First-principles data

According to HSE06 + Boltzmann transport with a constant mean free path, Cd1 P1 Pd5 in P4/mmm (DFT-r2SCAN optimised crystal structure) (remark: not checked against measurements) has a transverse orbital magnetoresistance Δρ/ρ at Bλ = 100 T nm (averaged over three axes) of 1.3 %, a transverse orbital magnetoresistance Δρ/ρ at Bλ = 1000 T nm (averaged over three axes) of 38 %, a three-axis-averaged longitudinal orbital magnetoresistance at Bλ = 100 T·nm of 0.49 % and a three-axis-averaged longitudinal orbital magnetoresistance at Bλ = 1000 T·nm of 11 %.
At the r²SCAN+rVV10 level, a C atom (in C2H6N; bonded to 3 H and N; one of 2 alike) of the adsorbed product of the step Hf(NMe2)4 → Hf(NMe2)3* + NMe2* on clean (0001) surface of ruthenium (θ = 0.99 nm⁻²) (remark: the product may have lower forms) shows a C-H bond distance of 1.10 Å, a C-N bond distance of 1.46 Å and a vertical distance above the highest heavy atom of the adsorbate-free surface of 2.7 Å.
At the r²SCAN+rVV10 level, the etch step (*NH)2(*O)Si(OH) + HCl(g) → (*NH)(*O)SiCl(OH) + *NH2 (HCl breaking the Si-N back bond) on amorphous Si2N2O with 1.7 NH2, 3.4 OH and 3.4 NH per nm² (at the Si that starts bonded to O at 1.62, O at 1.66, N at 1.70 and N at 1.73 Å, whose 1.73 Å bond breaks, 1.18 nm² cell) (remark: one patch of a glass that a learned potential made; one site of one small amorphous model; the surface is metastable, as it has a lower form) shows a pre-reaction highest occupied energy level of the slab with respect to vacuum of -5.58 eV and a lowest unoccupied level of the slab relative to the vacuum level before reaction of -1.15 eV.
At the RPBE on r²SCAN geometries level, Zn interstitial in a-Ta36Si14N50 (starting positions at the largest voids, after relaxation, mean over sites) (remark: not checked against measurements; a learned potential made the glass; the glass settled further at some sites) shows a solution energy relative to bulk Zn of 0.98 eV.
At the rev-vdW-DF2 level, an ordered monolayer of the amine C18H39N (R-NH2 → RNH2*, R = octadecyl) on pristine α-Al2O3(0001) (remark: not checked against measurements; a small difference, which magnifies errors) shows a ΔE per added molecule (2.56 → 3.41 molecules/nm², ΔE < 0 favorable) of -3.0 eV and a ΔE per added molecule (3.41 → 5.11 molecules/nm², ΔE < 0 favorable) of -2.0 eV.
According to transition-state theory on r²SCAN+rVV10, the etch step (*Si)(*SiH)2SiH + H2O(g) + H2O(g) → (*Si)(*SiH)SiH(OH) + *SiH2 + H2O(g) (H2O breaking the Si-Si chain bond, with a second H2O as the proton's relay) on slab of Si(110) whose top-layer atoms are each capped with one H (cell area 1.25 nm²) (remark: this method missed its lab check on barriers; a lower path may exist) has a log10(k/s⁻¹) for barrier crossing from the adsorbed state at 25 °C of -21.4, a log10(k/s⁻¹) for barrier crossing from the adsorbed state at 250 °C of -8.5 and a log10(k/s⁻¹) for barrier crossing from the adsorbed state at 600 °C of -1.7.
According to r²SCAN+rVV10, Al-substituted polar orthorhombic HfO2 with Al on 6.25% of cation sites and 1.56% of the O sites vacant to compensate it ((111) film with ε_xx = ε_yy = -2% in the film plane, one Hf30Al2O63 SQS supercell, homogeneous reversal via space group Pbcm, O atoms traversing the cation planes) (remark: the polar phase is strongly distorted) has a mean anion travel with respect to the cation sublattice of 0.786 Å and a path-averaged effective charge of an anion of -2.02 e.
At the B2GP-PLYP-D3(BJ)//ωB97X-D3(BJ) level, the gas-phase DEA reaction MgCl(NH2) + e⁻ → Mg(NH2) + Cl⁻ (remark: not checked against measurements) shows a thermochemical threshold E_th(0 K) of 1.28 eV.
At the LAK on r²SCAN geometries level, a Zn atom (bonded to 4 O; 3.10 Å from the defect) at interstitial H (charge -1; as H on metal; nearest metals Zn at 1.7 Å, Zn at 1.7 Å, Zn at 2.8 Å, Ga at 2.8 Å and Zn at 3.1 Å) in amorphous Ga-Zn oxide (Ga:Zn = 1:2) (remark: such values missed their lab check; a learned potential made the glass; usually not the lowest form at this charge) shows a ⁶⁷Zn C_Q of -24.3 MHz.
At the r²SCAN with semicore states level, an In atom (bonded to 5 O at 2.07 to 2.21 Å) in non-crystalline In-Ga oxide of metal composition In:Ga = 1:2 (defect-free, melt-quenched sample 2) (remark: such values missed their lab check, which had only other elements; a learned potential made the glass) shows a ¹¹⁵In NQCC (C_Q) of -208 MHz.
At the optB88-vdW//rev-vdW-DF2 level, the surface reaction H2(ad) → 2 H(ad) on Rh(111) with coadsorbed CH2CHCH2 (2.0 nm⁻²) (supercell area of 1.01 nm²) (remark: the same calculation in rev-vdW-DF2 missed its lab check on clean surfaces' barriers) shows an activation energy of the reverse reaction from the separately adsorbed products of 0.60 eV, an apparent activation barrier, referenced to the gas-phase reactant of -0.30 eV and a ΔE_a,app (covered − clean), with gas-phase reference states of 0.05 eV.
According to LAK + Boltzmann transport with a constant mean free path, full-Heusler YPd2Pb (DFT-r2SCAN optimised crystal structure) (remark: not checked against measurements; the lattice has imaginary phonons at 295 K in one or more functionals) has a transverse orbital magnetoresistance Δρ/ρ at Bλ = 100 T nm (averaged over three axes) of 1.7 %, a transverse orbital magnetoresistance Δρ/ρ at Bλ = 1000 T nm (averaged over three axes) of 42 %, a three-axis-averaged longitudinal orbital magnetoresistance at Bλ = 100 T·nm of 1.4 % and a three-axis-averaged longitudinal orbital magnetoresistance at Bλ = 1000 T·nm of 29 %.
At the RPBE//rev-vdW-DF2 level, the reaction 3 Rh(C2H4)2Cp(g) + 4 SiH3N(CH3)2(g) → Rh3Si4(s) + 3 CpH(g) + 4 CH3NCH2(g) + 6 C2H4(g) + 13/2 H2(g) (remark: this method missed its lab check, putting depositions too far uphill) shows an electronic energy change of the reaction, ΔE of -0.09 eV, a Gibbs free energy of reaction at 200 °C and 1 bar partial pressure of each gas of -9.20 eV, a Gibbs free energy of reaction at 300 °C and 1 bar partial pressure of each gas of -10.89 eV and a Gibbs free energy of reaction at 400 °C and 1 bar partial pressure of each gas of -12.56 eV.
According to rev-vdW-DF2//r²SCAN+rVV10, Hf(NMe2)4 adsorbed on fluorinated monoclinic ZrO2(-111), with 18.0 F per nm² (coverage 0.75 per nm², intact) (remark: not checked against measurements; the surface is metastable, as it has a lower form; a bond of the surface opens) has an E_ads (negative for stable adsorption) of -2.00 eV.
According to r²SCAN with semicore states, a Zn atom (bonded to 5 O at 2.02 to 2.10 Å) in amorphous In-Zn oxide (In:Zn = 1:1) (defect-free, quenched sample 1) (remark: such values missed their lab check; a learned potential made the glass) has a ⁶⁷Zn C_Q of 13.6 MHz.
At the r²SCAN-D4//ωB97X-D3(BJ) level, the gas-phase dissociative electron attachment e⁻ + BH2(NCO) → BH(NCO) + H⁻ (remark: not checked against measurements) shows a thermochemical threshold E_th(0 K) of 3.43 eV.
At the r²SCAN on PBEsol geometries level, P on W's site at the 1/2⟨111⟩ edge dislocation in W in Im-3m (Burgers vector 1/2⟨111⟩, line along ⟨112⟩, glide plane (110), one defect per 7.7 Å of line) (remark: this method missed its lab check) shows a dislocation binding energy E_b (E_b > 0 means attraction) of 2.22 eV.
At the HSE06 hybrid DFT level, Li on Zn's site in wurtzite ZnO in P63mc (net spin 1 μB at charge 0 and 0 μB at charge -1) (remark: this level is far from its measurements; such energies were too low in their lab check) shows a vertical emission energy for radiative capture of an electron by the defect in charge state 0 of 1.44 eV and a Franck-Condon photoionization energy for hole release from charge 0 of 1.10 eV.
According to scalar-relativistic r²SCAN, an isolated pair of neutral Os and Au atoms (lowest electronic state found) has a HOMO eigenvalue at an interatomic distance of 0.45 Å of -3.46 eV, a HOMO eigenvalue at an interatomic distance of 0.5 Å of -3.95 eV, a HOMO eigenvalue at an interatomic distance of 0.6 Å of -4.55 eV, a HOMO eigenvalue at an interatomic distance of 0.7 Å of -5.12 eV, a HOMO eigenvalue at an interatomic distance of 0.8 Å of -5.13 eV and a HOMO eigenvalue at an interatomic distance of 0.9 Å of -5.17 eV.
According to ωB97M-V/SMD//B3LYP-D4, Ga–N bond cleavage in Ga(OH)2(H2O)-NH2 (a cluster model of GaN) by H3PO4 in aqueous solution (with 3 extra explicit water molecules and 1 M etchant, route where the new group first attaches to the metal) (remark: this method missed its lab check; includes the metal's uptake of water; the metal may hold too few waters) has a reactant complex (RC) electronic energy relative to infinitely separated reactants of -72.2 kJ mol⁻¹, an electronic energy of TS1 (Ga–O bond formation and 2 H transfers) relative to the separated reactants of -53.5 kJ mol⁻¹, an electronic energy of the intermediate (bond intact, new non-water ligand on the metal) relative to separated reactants of -99.3 kJ mol⁻¹, a ΔE_elec of the Ga–N bond-breaking transition state TS2 vs. separated reactants of -45.7 kJ mol⁻¹ and an E_el(product complex) − E_el(separated reactants) of -101.9 kJ mol⁻¹.
At the LAK on r²SCAN geometries level, an In atom (bonded to 5 O; 3.26 Å from the defect) at interstitial H (charge -1; as a hydroxyl; nearest metals Ga at 2.4 Å, In at 2.4 Å, Zn at 2.5 Å, Zn at 2.7 Å and In at 3.1 Å) in amorphous In-Ga-Zn oxide (In:Ga:Zn = 2:2:1) (remark: such values missed their lab check, which had only other elements; a learned potential made the glass; metals trap two of the electrons, and in HSE06 such forms are almost never as stable as charge +1; includes a lasting rearrangement of the glass) shows a ¹¹⁵In NQCC (C_Q) of -293 MHz.
At the HSE06+rVV10 on r²SCAN+rVV10 geometries level, one titanium atom on an unsupported 1H-MoS2 monolayer with a pair of sulfur vacancies stacked directly above one another in the two faces (remark: the same calculation in r2SCAN+rVV10 missed its lab check) shows a binding energy at the most stable site, relative to the free atom (positive = bound) of 4.86 eV, a transition-state energy for penetration relative to the free atom of -1.12 eV, a relative energy of the deepest site (zero: adatom on pristine sheet) of -2.64 eV and a transition-state energy of through-layer migration, adatom on the pristine layer as reference of 1.10 eV.
At the r²SCAN-D4//ωB97X-D3(BJ) level, gaseous Zr(NEt2)2 (name: bis(diethylamido)zirconium) (remark: a ground state's spin is unsure) shows a relative electronic energy of the triplet (singlet = 0) of -0.04 eV.
At the r²SCAN + T-matrix and Boltzmann transport level, Li on In's site in bixbyite In2O3 in Ia-3 (C2-symmetric In site, charge -2, no free-carrier scattering, 1e20 defects/cm³) (remark: this method missed its lab check on dopants that give free carriers; the defect's scattering is probably a little low; the change in the bonds probably reaches beyond the atoms calculated; rough, as an atom is too loosely held to be harmonic) shows a phonon thermal conductivity at room temperature with defect-induced force-constant changes but no mass difference of 8.58 W/(m K).